monoclinic Ag1 Cd2 Ga1 Te4 [Pm] was studied in DFT-PBEsol, where its lowest optical phonon frequency at Γ (imaginary shown as negative) equals 19.33 1/cm.
Within PET-OMAD-S+D3(BJ) (machine-learned potential), monoclinic Bi7 Sb1 Te12 [Pm] is found to have a lowest optical phonon frequency at Γ (imaginary shown as negative) of 23.70 1/cm.
Within MACE-MPA-0 (machine-learned potential), trigonal Ag1 Al5 Ni1 Rh1 [P3m1] is found to have a lowest optical phonon frequency at Γ (imaginary shown as negative) of 56.63 1/cm.
Within DFT-PBEsol, orthorhombic B2 Co1 Pd1 [Pmc21] is found to have a lowest optical phonon frequency at Γ (imaginary shown as negative) of 125.9 1/cm.